Computed values

Task: estimate the r2SCAN result for Fe-site Mo (site 2 of 2) in C14 Laves phase TiFe2 (12.5% Mo) (remark: doubtful: the average over energy may be far from the value at the Fermi level itself, and can even change the other way).
Answer: N(E) within ~0.4 eV of EF 0.686 states/eV per atom

Task: estimate the PBE result for a neutral N vacancy in HfZrCN in P4/mmm (32-atom cell).
Answer: N(E) within ~0.4 eV of EF 0.246 states/eV per atom

Q: What does PBE give for a neutral Pt-on-Si antisite in Sc2Pt3Si2 in Pbam (28-atom cell)?
A: The N(E) within ~0.4 eV of EF is 0.367 states/eV per atom.

Task: estimate the r2SCAN result for CoNiSi4 in R-3m.
Answer: N(E) within ~0.4 eV of EF 0.174 states/eV per atom

Q: What does PBEsol give for Zr-site Ta in HfZr2N3 in P-3m1 (12.5% Ta)?
A: The N(E) within ~0.4 eV of EF is 0.304 states/eV per atom.

Task: estimate the r2SCAN result for TaMoN2 in P63/mmc.
Answer: N(E) within ~0.4 eV of EF 0.263 states/eV per atom

Task: estimate the r2SCAN+rVV10 result for a neutral Al-on-Ir antisite in CsCl-type IrAl (32-atom cell) (remark: doubtful).
Answer: N(E) within ~0.4 eV of EF 0.223 states/eV per atom

Task: estimate the PBEsol result for a neutral Hf-on-Sn antisite in Hf2CSn MAX phase (32-atom cell).
Answer: N(E) within ~0.4 eV of EF 0.438 states/eV per atom

Q: What does LDA give for Cu-site Pt in θ-CuGa2 (under -0.75% of biaxial strain in the (001) plane, 25% Pt)?
A: The N(E) within ~0.4 eV of EF is 0.267 states/eV per atom.

Q: What does PBE+D3(BJ) give for ordered Ge0.25Sn0.75 in P2/m?
A: The N(E) within ~0.4 eV of EF is 0.114 states/eV per atom.

Q: What does LAK give for a neutral missing N atom (next to 2 Mo, 3 Ta and 1 W) in TaWMoN3 in Pmn21 (24-atom cell)?
A: The N(E) within ~0.4 eV of EF is 0.363 states/eV per atom.

Q: What does PBEsol+U give for a neutral Fe vacancy (site 2 of 2) in PbFe2ZrO6 in R3 (30-atom cell) (remark: not the ground state)?
A: The N(E) within ~0.4 eV of EF is 0.242 states/eV per atom, the spin polarisation near the Fermi level is 75.37 %, the total spin moment per cell is 21.98 μB and the largest local magnetic moment (spin contribution) is 4.234 μB.

Q: What does PBEsol give for a neutral Hf-on-Ti antisite in Hf2TiN3 in P-3m1 (24-atom cell)?
A: The N(E) within ~0.4 eV of EF is 0.324 states/eV per atom.

Q: What does revPBE give for Au in R-3m?
A: The N(E) within ~0.4 eV of EF is 0.286 states/eV per atom.

Task: estimate the r2SCAN result for F substituting for N (next to 6 W) in W3MoN4 in P-6m2 (1 in 12).
Answer: N(E) within ~0.4 eV of EF 0.412 states/eV per atom

Task: estimate the optB88-vdW result for a neutral S-on-Se antisite (next to 3 Ta) in TaMoS2Se2 in P3m1 (24-atom cell).
Answer: N(E) within ~0.4 eV of EF 0.355 states/eV per atom

Task: estimate the PBEsol result for TiWN in P3m1.
Answer: N(E) within ~0.4 eV of EF 0.422 states/eV per atom

Q: What does LAK give for Ta6GeSi in Pm-3?
A: The N(E) within ~0.4 eV of EF is 0.845 states/eV per atom.

Task: estimate the optB88-vdW result for NiPtTe4 in C2/m.
Answer: N(E) within ~0.4 eV of EF 0.451 states/eV per atom

Task: estimate the PW91 result for W substituting for Zr in HfZr2TiN4 in P4/mmm (25% W).
Answer: N(E) within ~0.4 eV of EF 0.391 states/eV per atom

Q: What does PBEsol give for FeNi in Pm-3m?
A: The N(E) within ~0.4 eV of EF is 1.503 states/eV per atom, the spin polarisation near the Fermi level is -77.78 % and the largest local magnetic moment (spin contribution) is 2.691 μB.
Experimentally, Fe0.5Ni0.5 (alloy, Fm-3m) has an ordered moment of 2.54 μB (single crystal, for Fe, 300 K, disordered, neutron scattering).

Q: What does rSCAN give for ordered TaWGe0.5Si3.5 in Cm?
A: The N(E) within ~0.4 eV of EF is 0.223 states/eV per atom.

Q: What does r2SCAN give for Te-site P in a sheet of Hf3S2Se2Te2 (1 in 6)?
A: The N(E) within ~0.4 eV of EF is 0.099 states/eV per atom.

Q: What does PBE give for Ni5Pt3GeSi7 in Pm?
A: The N(E) within ~0.4 eV of EF is 0.324 states/eV per atom and the formation energy referenced to the Pm phases of Ni8GeSi7 and Pt8GeSi7 is 4.952 meV per atom.